DFT results

| Crystal | Space group | System | Theory | Remark | Result |
|---|---|---|---|---|---|
| electron-induced heterolytic cleavage MoHF₃ → MoF₃⁺ + H⁻ in the gas phase | - | - | B2GP-PLYP-D3(BJ)//ωB97X-D3(BJ) | not checked against measurements | 0 K thermochemical limit for the reaction 11.37 eV |
| fluorine-passivated Si(100)-2×1 surface with a single F on every dimer atom | - | C atom (in C4H10Ga; bonded to 2 H, C and Ga; one of 2 alike) of reacted GaEt3 (split into C4H10FGa (with F from the slab, with no bond to the surface) and C2H5 (on Si)), θ = 0.85 nm⁻² | r2SCAN on r2SCAN+rVV10 geometries | other products may be lower | ground-state q_Bader(C) -0.34 e; C Bader charge (core-hole state, incl. hole charge) -1.19 e; change in adsorbate Bader electron population from the ground state to the core-hole state (overestimates electron transfer) 0.11; peak-to-peak variation of the initial-state carbon 1s shift among like atoms 0.12 eV |
| zincblende Si₀.₅Ge₀.₅ | - | interstitial Fe, an ordered alloy, charge +1, spin 3/2, about C3v symmetry, nucleus: Ge with 4 Si at 2.40 to 2.47 Å and 1 Fe at 2.78 Å, 2.78 Å from the atom with the most spin, mean of 3 alike | PBEsol on HSE06 geometries | the isotropic part lacks core polarization | isotropic ⁷³Ge hyperfine constant -2.76 MHz; ⁷³Ge dipolar hyperfine constant T (A∥ = a_iso + 2T) -0.39 MHz |
| adsorbate-free GaN(101̄0) | - | reaction AlCl3(g) → AlCl2* + Cl* (dissociative adsorption; AlCl2 goes to the Ga atom and Cl to the N atom) at two bonded surface atoms (bare Ga and bare N), cell cross-section 1.32 nm² parallel to the surface | rev-vdW-DF2//r2SCAN+rVV10 | not checked against measurements | reactant adsorption energy (negative if bound) -3.05 eV; reaction energy ΔE, separated reactants → product 0.68 eV; reaction energy relative to the separated reactants, product at the best site found -3.21 eV |
| gaseous Rh(O)H | - | name: hydridooxorhodium | binary-encounter-Bethe (BEB) theory on Hartree-Fock orbitals with an ωB97M-V threshold | not checked against measurements; Hartree-Fock's electronic state may differ from DFT's | maximum of the total ionization cross section σ_ion(E) for electron collisions 6.91 Å²; incident electron energy at maximum ionization cross section 86 eV |
| free-standing (100) slab of tetragonal (P42/nmc) Hf₀.₅Zr₀.₅O₂ with 8 cation layers | - | 3.6 × 3.6 × 5.2 Å cell setting, Hf/Zr ordered in alternate layers, 1 O removed per 37 Å² of each surface and 2 F added per atom removed | HSE06 on r2SCAN+rVV10 geometries | not checked against measurements; it may have no barrier to the lower form; only metastable; the k-mesh can miss a band edge | EA (bulk band edge, mean of both faces) 3.20 eV |
| a-SiC:H with 42 at.% H (modeled as Si₄₀C₄₄H₆₀) | - | one Kr atom, most favorable site in one cell, center to nearest glass atom 2.27 Å before insertion, shortest contact after insertion 2.40 Å for Kr–H | PBE0-D3(BJ) on r2SCAN+rVV10 geometries | not checked against measurements; the glass is a bond-switching model | energy of solution from the gas phase (negative if energetically favourable) 0.15 eV |
| gas-phase electron-impact dissociative ionization BaI + e⁻ → Ba⁺ + I + 2e⁻ | - | - | ωB97M-V//ωB97X-D3(BJ) | not checked against measurements; the neutral has a lower form | 0 K thermochemical limit for the reaction 8.31 eV |
| La-doped polar orthorhombic HfO₂ (Pca2₁) with La on 12.5% of cation sites and charge-compensating vacancies on 3.12% of O sites | - | (111) film, 0% biaxial strain, one Hf₂₈La₄O₆₂ SQS | HSE06 on r2SCAN+rVV10 geometries | not checked against measurements | computed VBM–CBM gap (counting any defect levels) 5.64 eV |
| vacuum-separated ZrO₂ (101) slab containing 8 cation planes and constructed from the non-centrosymmetric orthorhombic structure (space group Pca2_1) | - | polar axis along c, bare slab, optimized in-plane lattice constants, areas and face labels from the as-cut cell and its polarization | r2SCAN+rVV10 | this method missed its lab check; the film left that phase as it relaxed, and what it became depends on the search | relative change in interlayer spacing from the bulk value for cation layers 7 and 8 (layer 1 at the positive face of the polarisation) -14.7 % |
| AlMe2Cl adsorbed on fluorinated anatase TiO2(001), with 4.7 terminal F per nm² | - | coverage 0.78 per nm², intact | RPBE-D3//r2SCAN+rVV10 | not checked against measurements; the real surface's reconstruction is left out | E(adsorbate/surface) − E(surface) − ½E([AlMe2Cl]2) -0.58 eV |
| gas-phase reaction Zr(NEtMe)4 + NH3 → Zr(NH2)(NEtMe)3 + HNEtMe | - | - | r2SCAN-D4//PBE0-D3(BJ) | not checked against measurements; the barrier from the reactants' complex may be much higher | apparent enthalpy barrier of the single step at 298 K, relative to infinitely separated reactants 9.0 kJ mol⁻¹ |
| baddeleyite-type HfO₂ | - | W incorporated on the Hf sublattice, N↑ − N↓ equivalent to 1 μB at q = +1 and 2 μB at q = 0 | DFT-r2SCAN | the host also self-traps holes; such barriers missed their lab check, and real ones can be far lower | Marcus barrier for hole capture in charge state 0 1.00 eV |
| β-Si3N4 | P63/m | P on Si's site next to a vacancy of N, charge 0, on the N site with 3 Si at 1.73 to 1.74 Å, atom: Si with 3 N at 1.75 to 1.80 Å, 1.6 Å from the defect | PBEsol ΔSCF on r2SCAN geometries | such values missed their lab check; the frozen core may make Si's shifts 10 to 20% too large | Si 2p core-level binding energy shift from the defect-free crystal -0.59 eV |
| SnF₃⁻ + F dissociation channel of electron attachment to an isolated SnF₄ molecule | - | - | ωB97M-V//ωB97X-D3(BJ) | not checked against measurements | 0 K thermochemical limit for the reaction 0.37 eV |
| alpha-quartz SiO2 | P3221 | C on Si's site next to interstitial H, charge +1, C1 symmetry | RPBE at r2SCAN's lattice | - | H-O bond distance at the defect site 0.974 Å; H···O distance from the defect H atom to the nearest acceptor it points toward 2.198 Å; mean C–O distance (defect C to 3 O neighbours) 1.293 Å |
| CH₃N(CH)CH₂CN(CH)CH₃(ads) on CoAl(110) with Al/Co termination | - | - | rev-vdW-DF2 | - | minimum adsorbate–surface C–Co distance 1.81 Å; minimum adsorbate–surface C–Al distance 2.24 Å; minimum adsorbate–surface N–Al distance 1.99 Å; max. C-N bond length (adsorbate) 1.53 Å; C–C bond length in the adsorbate 1.52 Å |
| clean AlN(101̄0) slab | - | etch step *NH + HF(g) → F (on 1 Al) + *NH-H (HF splitting its H-F bond; once the site has reacted with 1 HF), simulation cell with a 0.93 nm² cross-section parallel to the surface | r2SCAN+rVV10 | - | bond length of the newly formed N–H bond in the product state 1.03 Å |
| elementary step MoO₂(CH₃)Br* + * → MoO₂Br* + CH₃* on Mo(111) | - | - | RPBE//rev-vdW-DF2 | this method puts whole depositions too far uphill | reaction energy at infinite separation of the adsorbed species -0.42 eV |
| bare RuAl(110) | - | N atom (bonded to C and N, and to Ru of the surface) of intact adsorbed benzotriazole, coverage 1.00 per nm² | r2SCAN on r2SCAN+rVV10 geometries | - | ground-state q_Bader(N) -0.78 e; N Bader charge (core-hole state, incl. hole charge) -0.87 e; change in adsorbate Bader electron population from the ground state to the core-hole state (overestimates electron transfer) 0.87 |
| gas-phase dissociative electron attachment e⁻ + SiCl3(OiPr) → SiCl2(OiPr)⁻ + Cl | - | - | r2SCAN-D4//ωB97X-D3(BJ) | not checked against measurements | 0 K thermochemical limit for the reaction 2.35 eV |
| Mo(OH)Cl₄* + H* → MoCl₄* + H₂O* on Si-terminated tetragonal MoSi₂(112) | - | - | harmonic transition-state theory on optB88-vdW//rev-vdW-DF2 | the same calculation in rev-vdW-DF2 missed its lab check on barriers; the surface itself rearranges; the saddle is only one stage's, and another may be higher; DFT didn't follow the whole path | common logarithm of the rate constant of the forward reaction in s⁻¹ per site, at 200 °C and unit coverages -3.7; common logarithm of the rate constant of the forward reaction in s⁻¹ per site, at 300 °C and unit coverages -0.8; common logarithm of the rate constant of the forward reaction in s⁻¹ per site, at 400 °C and unit coverages 1.3; log10 of the reverse rate coefficient in s⁻¹ per surface site at 300 °C, for unit coverages of the reacting species 8.6 |
| cubic Y2O3 | Ia-3 | N on O's site, charge -1, C1 symmetry | PBEsol at r2SCAN's lattice | - | mean N–Y distance (defect N to 4 Y neighbours) 2.235 Å |
| BaIrP | P2₁3, cubic | crystal structure from r2SCAN | DFT-HSE06 | - | ballistic conductance per unit area across the (001) plane 0.183 ×10¹⁵ S/m²; ballistic conductance per unit area across the (110) plane 0.191 ×10¹⁵ S/m²; ballistic conductance per unit area across the (111) plane 0.202 ×10¹⁵ S/m² |
| dissociation of ScOBr into ScO and Br in the gas phase | - | - | B2GP-PLYP-D3(BJ)//ωB97X-D3(BJ) | not checked against measurements | BDE at 0 K 4.14 eV |
| cubic In₂O₃ | - | K incorporated on the In sublattice, 8a site, CN = 6 (O), d_avg = 2.18 Å | r2SCAN with HSE06 band edges + a polaron self-interaction correction | the host's gap may be too narrow; the carriers probably lie mostly on the host's atoms | (−/2−) double acceptor level above the valence band 1.46 eV; (−/2−) double acceptor level below the conduction band 1.15 eV |
| hydroxylated rutile SnO2(110), with 4.7 terminal OH and 4.7 bridging OH per nm², after adsorbing 3.1 HF per nm² | - | removal of one surface atom as H2O(g), simulation cell with a 1.29 nm² cross-section parallel to the surface | rev-vdW-DF2//r2SCAN+rVV10 | not checked against measurements; an upper bound; sensitive to the slab's thickness | ΔE_rem (minimum over sites found, any ligands supplied by the surface) 0.77 eV |
| interstitial F at the (110) twin boundary in MnP-type NiSi | - | one solute atom per 0.68 nm² | DFT-r2SCAN | not checked against measurements; the fracture surfaces are metastable | ΔW_sep per solute atom (Rice-Wang), solute at the most stable site of either fracture surface, negative for embrittlement -4.06 eV; work of separation with solute minus that without, per area (solute at the most stable site of either fracture surface) -0.96 J m⁻²; FS segregation energy of the solute from an interstitial site in bulk NiSi, minimum-energy site on either fracture surface (negative = bound) -4.91 eV |
| an extra Ru atom in amorphous SiOCN with 11% H | - | charge -1, Fermi level at mid-gap, mean over cells' lowest sites | HSE06 on r2SCAN geometries | not checked against measurements; the glass is a bond-switching model | solution energy referenced to the isolated Ru atom -1.94 eV |
| the gas-phase reaction Pb(NEtMe)2 → Pb(NHMe)(NEtMe) + C2H4 | - | - | transition-state theory on ωB97M(2)//PBE0-D3(BJ) | not checked against measurements | log10(k∞/s⁻¹) at 200 °C -14.6; log10(k∞/s⁻¹) at 300 °C -9.6; log10(k∞/s⁻¹) at 400 °C -6.2 |
| amorphous InGaZnO₄ | - | O atom (bonded to 2 In and 2 Zn; to 2 In and 1 Zn without the defect; 3.14 Å from the defect) at an O vacancy holding one H (charge +1; as H on metal; the missing O was bonded to 1 In, 1 Ga and 1 Zn; nearest metals In at 1.9 Å, Ga at 2.3 Å, Zn at 2.4 Å, In at 2.8 Å and In at 3.4 Å) | LAK on r2SCAN geometries | such values missed their lab check; a learned potential made the glass | ¹⁷O quadrupolar coupling constant C_Q 1.87 MHz |
| gas-phase reaction CH3NHCN → CH3 + NHCN | - | - | RPBE//PBE0-D3(BJ) | - | reaction enthalpy at 298 K 269.7 kJ mol⁻¹ |